DFT results

compound  system  theory  remark  result
bare TiN(100) slab  reaction RuCpEt(CO)2 → Ru(C5H5)Et(CO)* + CO* (RuCpEt(CO)2 = dicarbonyl(cyclopentadienyl)(ethyl)ruthenium) at a full inhibitor layer of acetylacetone (enol) (bound by Hacac → C5H7O2* + ½ H2; 3.4 per nm²), less one molecule per cell,, slab cell with a surface area of 1.78 nm²  optB88-vdW//r2SCAN+rVV10  not checked against measurements; its electronic state is in doubt  reaction energy (from the separated reactants to the adsorbed products) 0.64 eV
bare Ru(10-10)  reaction Hf(NMe2)4 → C8H23HfN4* + H* (by C-H scission; Hf(NMe2)4 = tetrakis(dimethylamido)hafnium) at a full inhibitor layer of aniline (bound by aniline → C6H6N* + ½ H2; 3.3 per nm²), 0.92 nm² cell  r2SCAN+rVV10  not checked against measurements; r2SCAN+rVV10's magnetism here may be an artefact; the inhibitors move aside, over an unknown barrier  reaction energy (from the separated reactants to the adsorbed products) -0.15 eV
amorphous HfO$_2$ film surface with an areal OH density of 6.7/nm²  reaction [C8H17S]* + Hf(NMe2)4 → NMe2* + [C8H17S]Hf(NMe2)3 (Hf(NMe2)4 = tetrakis(dimethylamido)hafnium) at a full inhibitor layer of 1-octanethiol (bound by OctSH + OH* → C8H17S* + H2O; 4.2 per nm²), slab cell with a surface area of 1.19 nm²  r2SCAN+rVV10  not checked against measurements; one patch of a glass that a learned potential made  reaction energy (from the separated reactants to the adsorbed products) 1.98 eV
amorphous SiO$_2$ film surface with an areal OH density of 4.1/nm²  reaction O-H* + NiCp2 → O-Ni(C5H5)* + CpH (NiCp2 = bis(cyclopentadienyl)nickel), slab cell with a surface area of 1.45 nm²  optB88-vdW//r2SCAN+rVV10  not checked against measurements; one patch of a glass that a learned potential made; the reference surface relaxed to a lower form; the slab has a lower form  reaction energy (from the separated reactants to the separated products) 0.20 eV; reaction energy (from the separated reactants to the separated products, with the surface annealed) -0.03 eV